compound & space group & case & method & remark & result \\
\hline
triclinic SrCuAgGeS$_{3}$Se & P1, #1 & - & PBEsol & - & electron effective mass m* 0.24 m_0 \\
monoclinic SrSF$_{6}$ & C2, #5 & keeping the BaSF$_{6}$ lattice & HISS+SOC & - & calculated min. direct gap 7.290 eV \\
Sn2Si3C4Ge & R3m & at 6 GPa & HSEsol & - & calculated VBM–CBM gap 0.00 eV \\
A15 V$_{3}$Ir & - & [001]–[110] shear strain: +0.75% & r2SCAN & doubtful: the differences between the cells may be largely numerical noise or rounding; without LO-TO splitting & highest phonon wavenumber at q = 0 (without LO–TO splitting) 345 cm⁻¹ \\
tetragonal Ti$_{2}$CoIr$_{2}$CuGa$_{2}$ & P$\bar{4}$m2, #115 & - & r2SCAN & - & V/N 13.8 A^3/atom \\
monoclinic K$_{3}$BAs$_{2}$ & C2/c, #15 & - & WC & - & enthalpy of formation -0.31 eV atom⁻¹ \\
orthorhombic V$_{2}$Ru$_{2}$Pt$_{3}$Au & Fmmm, #69 & - & PBEsol+DMFT & - & calculated VBM–CBM gap 0.00 eV \\
rhombohedral ordered Cs$_{1.5}$Li$_{1.5}$As & R$\bar{3}$m, #166 & - & r2SCAN+D3(BJ)-ATM & without LO-TO splitting & highest phonon wavenumber at q = 0 (without LO–TO splitting) 500 cm⁻¹ \\
Sc4S3O4 & Amm2 & - & r2SCAN & - & static relative permittivity 27.4 \\
PSeCl & P3m1 & - & MS0 & doubtful: it includes the strain energy of another functional's geometry & enthalpy of formation -0.05 eV atom⁻¹ \\
monoclinic CaInO$_{2}$I & C2/m, #12 & - & PBEsol & - & enthalpy of formation -1.99 eV atom⁻¹ \\
orthorhombic InGa$_{3}$Al$_{2}$P$_{6}$ & Pmm2, #25 & - & GFN1-xTB (tight binding) & - & G$_{VRH}$ 36.36 GPa; Hill-averaged Young's modulus 93.21 GPa; Poisson's ratio ν$_{H}$ in the Hill approximation 0.282; hardness (Vickers, empirical estimate) 5.490 GPa; longitudinal sound velocity v$_{l}$ (polycrystalline) 5.881 km s⁻¹; speed of sound (shear waves, polycrystal) 3.241 km s⁻¹ \\